crystal & space group & case & functional & theoretical minimum direct band gap [eV] \\
\hline
rhombohedral LaInS$_{2}$ & R$\bar{3}$m, rhombohedral & -3% biaxial strain parallel to (0001) & WC & 1.779 \\